PBE gives calcium selenogallate (CaGa<sub>2</sub>Se<sub>4</sub>) (I-4) a C13 of 19.13 GPa, a C33 of 16.47 GPa, a C44 of 15.73 GPa, a Poisson's ratio ν<sub>H</sub> in the Hill approximation of 0.293, a polycrystalline longitudinal sound velocity of 2.902 km/s and a polycrystalline shear wave velocity of 1.570 km/s. PBEsol+D3(BJ) predicts that GaAlAg<sub>2</sub>S<sub>4</sub> (I-4) has a C13 of 70.51 GPa, a C33 of 90.34 GPa and a C44 of 19.75 GPa. PBE+D3(BJ) predicts that Ga<sub>2</sub>TeSe (R3m) has a C13 of 12.38 GPa, a C33 of 35.39 GPa, a C44 of 12.07 GPa and a Poisson's ratio ν<sub>H</sub> in the Hill approximation of 0.235. LDA gives cinnabar (HgS) (P3221) a C13 of 31.49 GPa, a C33 of 72.42 GPa, a C44 of 23.60 GPa, a Poisson's ratio ν<sub>H</sub> in the Hill approximation of 0.296, a polycrystalline longitudinal sound velocity of 2.703 km/s and a polycrystalline shear wave velocity of 1.456 km/s. Experimentally, HgS (P3221) has a C13 of 8.66 GPa (cinnabar, single crystal), a C33 of 48.6 GPa (α (cinnabar)), a C44 of 21.4 GPa (cinnabar, single crystal), a longitudinal speed of sound of 2.4 km/s (cinnabar) and a transverse speed of sound of 1.27 km/s (cinnabar). PBE+D3(BJ) predicts that InBiSe<sub>2</sub>Te (R3m) has a C13 of 24.53 GPa, a C33 of 40.18 GPa, a C44 of 10.55 GPa and a Poisson's ratio ν<sub>H</sub> in the Hill approximation of 0.327. r²SCAN gives AlB2N2P (P3m1) a C13 of 72.73 GPa, a C33 of 552.7 GPa, a C44 of 140.6 GPa, a Poisson's ratio ν<sub>H</sub> in the Hill approximation of 0.237, an empirically predicted hardness H<sub>V</sub> of 20.94 GPa and a polycrystalline longitudinal sound velocity of 11.29 km/s. r²SCAN gives CuAu-type BiLi a C13 of 19.23 GPa, a C33 of 50.03 GPa, a C44 of 6.33 GPa, a Poisson's ratio ν<sub>H</sub> in the Hill approximation of 0.339, a polycrystalline longitudinal sound velocity of 2.743 km/s and a polycrystalline shear wave velocity of 1.355 km/s. PBEsol gives B<sub>3</sub>AlN<sub>2</sub>P<sub>2</sub> (P3m1) a C13 of 57.89 GPa, a C33 of 526.6 GPa, a C44 of 124.2 GPa, a Poisson's ratio ν<sub>H</sub> in the Hill approximation of 0.227, an empirically predicted hardness H<sub>V</sub> of 20.08 GPa and a polycrystalline longitudinal sound velocity of 10.98 km/s. PBE gives Cd2Zn2S3Se (P3m1) a C13 of 37.20 GPa, a C33 of 105.9 GPa, a C44 of 18.56 GPa, a Poisson's ratio ν<sub>H</sub> in the Hill approximation of 0.331, a polycrystalline longitudinal sound velocity of 4.322 km/s and a polycrystalline shear wave velocity of 2.171 km/s. PBE+D3(BJ) predicts that GaInS<sub>2</sub> (P-6m2) has a C13 of 11.25 GPa, a C33 of 38.30 GPa and a C44 of 9.36 GPa. LDA gives CaSrO<sub>2</sub> (R-3m) a C13 of 71.25 GPa, a C33 of 206.5 GPa, a C44 of 80.15 GPa, a Poisson's ratio ν<sub>H</sub> in the Hill approximation of 0.239, a polycrystalline longitudinal sound velocity of 6.844 km/s and a polycrystalline shear wave velocity of 4.006 km/s. PBE predicts that TiZrC<sub>2</sub> (P4/mmm) has a C13 of 105.5 GPa, a C33 of 478.9 GPa, a C44 of 156.7 GPa, a Poisson's ratio ν<sub>H</sub> in the Hill approximation of 0.209, a polycrystalline longitudinal sound velocity of 8.809 km/s and a polycrystalline shear wave velocity of 5.344 km/s. PBE gives GaInLu<sub>2</sub>O<sub>6</sub> (P-6m2) a C13 of 118.3 GPa, a C33 of 215.4 GPa and a C44 of 79.59 GPa. RPBE predicts that HgAuNa (P-6m2) has a C13 of 24.98 GPa, a C33 of 23.63 GPa, a C44 of 11.15 GPa, a Poisson's ratio ν<sub>H</sub> in the Hill approximation of 0.338, a polycrystalline longitudinal sound velocity of 2.302 km/s and a polycrystalline shear wave velocity of 1.139 km/s. PBE+D3(BJ) predicts that BiScSe<sub>2</sub>Te (R3m) has a C13 of 21.72 GPa, a C33 of 56.54 GPa, a C44 of 24.73 GPa and a Poisson's ratio ν<sub>H</sub> in the Hill approximation of 0.238. r²SCAN gives PbBaO<sub>2</sub> (P4/mmm) a C13 of 50.42 GPa, a C33 of 170.3 GPa and a C44 of 35.98 GPa. PBEsol predicts that Al<sub>2</sub>CS (P3m1) has a C13 of 31.41 GPa, a C44 of 39.31 GPa, a polycrystalline longitudinal sound velocity of 8.117 km/s, a polycrystalline shear wave velocity of 4.736 km/s and a Debye temperature Θ<sub>D</sub> from the average sound velocity of 629.2 K. LDA predicts that SnTiS<sub>4</sub> (I-4) has a C13 of 21.27 GPa, a C33 of 46.44 GPa and a C44 of 16.88 GPa. PBEsol predicts that CSi<sub>9</sub> (I-4) has a C13 of 74.47 GPa, a C33 of 183.6 GPa, a C44 of 88.94 GPa, a Poisson's ratio ν<sub>H</sub> in the Hill approximation of 0.229, an empirically predicted hardness H<sub>V</sub> of 10.90 GPa and a polycrystalline longitudinal sound velocity of 9.062 km/s. PBE+D3(BJ) gives In<sub>2</sub>SeS (R3m) a C13 of 14.18 GPa, a C33 of 34.81 GPa, a C44 of 10.48 GPa and a Poisson's ratio ν<sub>H</sub> in the Hill approximation of 0.270. GFN1-xTB (tight binding) predicts that B<sub>2</sub>NP (R3m) has a C13 of 94.00 GPa, a C33 of 579.8 GPa and a C44 of 161.2 GPa. r²SCAN gives yttrium diboride (YB<sub>2</sub>) (P6/mmm) (in the ScB<sub>2</sub> lattice) a C13 of 202.7 GPa, a C33 of 585.1 GPa, a C44 of 281.2 GPa, a Poisson's ratio ν<sub>H</sub> in the Hill approximation of 0.201, a polycrystalline longitudinal sound velocity of 9.942 km/s and a polycrystalline shear wave velocity of 6.082 km/s. PBE predicts that ScGa<sub>3</sub>O<sub>6</sub> (R3) has a C13 of 110.6 GPa, a C33 of 285.2 GPa, a C44 of 68.89 GPa, a Poisson's ratio ν<sub>H</sub> in the Hill approximation of 0.316, a polycrystalline longitudinal sound velocity of 7.258 km/s and a polycrystalline shear wave velocity of 3.763 km/s. PBE predicts that Al<sub>2</sub>AsSb (P-4m2) has a C13 of 41.42 GPa, a C33 of 87.98 GPa, a C44 of 42.09 GPa, a Poisson's ratio ν<sub>H</sub> in the Hill approximation of 0.255, an empirically predicted hardness H<sub>V</sub> of 5.053 GPa and a polycrystalline longitudinal sound velocity of 5.115 km/s.